Calculated properties

compound, symmetry, theory, result
RaCo2(PO4)2, No. 148, DFT-HSE06, calculated minimum direct band gap 4.30 eV; calculated electronic band gap Eg with SOC included 3.96 eV
Sr2InGa, No. 123, DFT-r2SCAN, K0 28 GPa
CdAsCl, No. 11, r2SCAN+rVV10, Vzz(Cd) -14.5 ×10²¹ V/m²; cadmium electric field gradient (EFG) asymmetry parameter 0.18; Vzz(As) -19.9 ×10²¹ V/m²; arsenic electric field gradient (EFG) asymmetry parameter 0.60; unsigned quadrupole coupling constant (QCC) of As 149 MHz; frequency of the uppermost As NQR line 79.0 MHz
RbTaWO6, No. 46, r2SCAN+SOC, spin splitting of the valence band 0.00 meV; coefficient α of the SOC-induced valence-band spin splitting 0.05 eV Å; conduction-band spin splitting 68 meV; SOC-induced spin-splitting parameter α (conduction band) 0.22 eV Å